With r2SCAN, we obtain for the (001) surface of Rh2TiAl (I4/mmm, No. 139) (terminated by half a plane of Rh over TiAl) an isotropic surface stress f (tensile positive) of 1.5 N/m.